{"formula": "IrO2", "sg": "P42/mnm, No. 136", "case": "I interstitial migration", "xc": "r2SCAN meta-GGA", "remark": "not checked against measurements; the small cell strains the interstitial, raising its energy; in at least one functional the barrier is too small to resolve; reaching this path from the most stable site may cost more", "migration barrier for diffusion along [001] (without zero-point energy) [eV]": 0.29, "migration barrier for diffusion along [001] (with zero-point energy) [eV]": 0.27}